First-principles data

Calculations on the reaction Zr-O + NH3 → Zr-NH2 + H-O of one molecule with one Zr-O bond in ZrO$_{2}$ (amorphous) (at one 2.05 Å bond picked as typical, with the attacked Zr bonded to 7 O, and the leaving O to 3 Zr at angles of 98° and 140° to the bond) with transition-state theory on r²SCAN+rVV10 (remark: not checked against measurements; a learned potential made the glass; other bonds change too; the search is unsure in glasses with a metal; the attacked bond doesn't fully break; includes a lasting rearrangement of the glass; no tunnelling or back reaction) yield a log10 of the rate per bond in s⁻¹ (in equilibrium with the gas at 1 bar, 400 °C) of -13.8 and a log10 of the rate per bond in s⁻¹ (in equilibrium with the gas at 1 bar, 900 °C) of -5.9.
With HSE06//r²SCAN+rVV10, we obtain for originally adsorbate-free β-Si$_{3}$N$_{4}$(10-10) with 1.5 × 10¹⁴ N atoms/cm² each replaced by 3 Cl (1.32 nm² cell) (remark: a rebuilt layer, which a real surface needn't reach) a shift of the vacuum level from the unmodified surface (against the potential deep in the slab) of -0.07 eV.